{"compound": "zinc-blende-type Al0.67Sc0.33N alloyed with Zn and Ti at cation fractions of 8.33% and 8.33%, respectively", "system": "σ = 0, single SQS configuration, Al24Sc16Ti4Zn4N48", "method": "PBEsol", "remark": "not checked against measurements", "cell parameter a [Å]": 4.564}
{"compound": "Be-doped rock-salt MgO (8 Be replacing Mg in 16 formula units)", "system": "stress-free I41/a structure, most stable ordering found, pseudocubic frame with a ≤ b ≤ c", "method": "PBEsol", "remark": "not checked against measurements; the rock-salt cell is probably only metastable; the rock-salt cell is far from its ideal form", "lattice parameter along the a axis [Å]": 3.987, "unit-cell edge length b [Å]": 4.293, "lattice constant c [Å]": 4.293, "V/Z [Å3]": 18.37}